First-principles data

Q: What does revTPSS give for ScNiC$_2$ (Amm2, No. 38)?
A: The electronic density of states near the Fermi level (within about 0.2 eV) is 0.348 states/eV per atom and the mean Fermi speed is 3.113 10⁵ m/s.

Q: What does PET-OMat-S (machine-learned potential) give for Pb$_2$Cd$_3$S$_3$Te$_2$ (R3m, No. 160)?
A: The volume per atom is 33.5 Å^3/atom.